CsZr3CoP2Se2(0001) surface [P3m1, no. 156] by r2SCAN -> surface energy σ 0.3 J/m^2